Calculated properties

thermal ALD of Rh on Rh(100) from [RhCl(CO)2]2, then Al(CH3)3, doses: 10 Pa for 2 s then 100 Pa for 10 s, with 5 s purges by a mean-field microkinetic model on rev-vdW-DF2 (worse than guessing on published processes) (remark: this model missed its lab check; the model has no sink for the precursor's carbon, so any that stays limits growth; saturation is unsure, as dense layers rebuild the surface; no growth of Rh, with solid C favoured; that may be false, as this functional puts deposition too far uphill) → net Rh loading per cycle at T = 100 °C 0.00 atoms/nm², net Rh loading per cycle at T = 200 °C 0.00 atoms/nm², net Rh loading per cycle at T = 300 °C 0.00 atoms/nm², net Rh loading per cycle at T = 400 °C 0.00 atoms/nm²